First-principles data

Q: What does one-shot HSE06 on r²SCAN+rVV10 orbitals and geometries give for a substrate-free ZrO2 film 8 cation layers thick, cut parallel to the (100) plane of the tetragonal P42/nmc crystal (indexed with a = 3.6 Å, b = 3.6 Å, c = 5.2 Å, clean slab biaxially strained by +1.5%) (remark: not checked against measurements)?
A: The energy of the equally strained crystal that it was cut from relative to the bulk monoclinic (P21/c) phase without strain is 111.6 meV per cation.

Q: What does r²SCAN on r²SCAN+rVV10 geometries give for a free-standing (101) film of 8 cation layers cut from polar orthorhombic (Pca21) HfO2 (polar axis c, at -3% biaxial strain, bare, faces named by its polarization as cut) (remark: not checked against measurements)?
A: The energy of the equally strained crystal that it was cut from relative to the bulk monoclinic (P21/c) phase without strain is 157.5 meV per cation.

Q: What does LDA on r²SCAN+rVV10 geometries give for a vacuum-separated Hf0.5Zr0.5O2 (011) slab containing 8 cation planes and constructed from the non-centrosymmetric orthorhombic structure (space group Pca2_1) (polar axis c, Hf and Zr in alternate planes, at -3% biaxial strain, bare, faces named by its polarization as cut) (remark: not checked against measurements)?
A: The energy of the equally strained crystal that it was cut from relative to the bulk monoclinic (P21/c) phase without strain is 75.0 meV per cation.